Q: What does DFT-HSE06 give for Ca3SiO (No. 74) (+2% biaxial strain in the (001) plane)?
A: The distance from calcium to the furthest atom in its first coordination sphere is 2.409 Å and the ε_zz (z normal to the (001) plane) is -0.844 %.

Task: estimate the DFT-HSE06 result for Ca2ZrSnN4 (No. 10) (at 6 GPa).
Answer: distance from calcium to the furthest atom in its first coordination sphere 2.461 Å and change in cell volume -3.306 %

Task: estimate the DFT-r2SCAN result for Cs2BaCaZnSe4 (No. 8) (+3% biaxial strain in the (010) plane).
Answer: distance from calcium to the furthest atom in its first coordination sphere 2.804 Å and ε_zz (z normal to the (010) plane) -1.612 %

Q: What does DFT-HSE06 give for CaMgSeS (No. 38)?
A: The distance from calcium to the furthest atom in its first coordination sphere is 3.066 Å.

Q: What does DFT-HSE06 give for CaIn2O4 (calcium indate) (No. 63) (+0.5% biaxial strain in the (100) plane)?
A: The distance from calcium to the furthest atom in its first coordination sphere is 2.489 Å and the ε_zz (z normal to the (100) plane) is -0.270 %.

Q: What does DFT-r2SCAN give for SrCaN4 (No. 5) (+1% uniaxial strain along [010])?
A: The distance from calcium to the furthest atom in its first coordination sphere is 2.804 Å and the average transverse strain is -0.356 %.

Task: estimate the DFT-r2SCAN result for Ca2RhNiZn (No. 44) (at 9 GPa).
Answer: distance from calcium to the furthest atom in its first coordination sphere 3.411 Å and change in cell volume -9.536 %

Task: estimate the DFT-r2SCAN result for BaCaMo4O8 (No. 38) (+3.6% uniaxial strain along [001]).
Answer: distance from calcium to the furthest atom in its first coordination sphere 2.594 Å

Task: estimate the DFT-r2SCAN result for CaGe4O9 (No. 5) (-1% biaxial strain in the (010) plane).
Answer: distance from calcium to the furthest atom in its first coordination sphere 2.580 Å and ε_zz (z normal to the (010) plane) 0.953 %

Task: estimate the DFT-r2SCAN result for Ca2N2S (No. 15) (+0.8% uniaxial strain along [010]).
Answer: distance from calcium to the furthest atom in its first coordination sphere 2.918 Å and average transverse strain -0.169 %

Q: What does DFT-r2SCAN give for CaScZn4 (No. 47)?
A: The distance from calcium to the furthest atom in its first coordination sphere is 3.338 Å.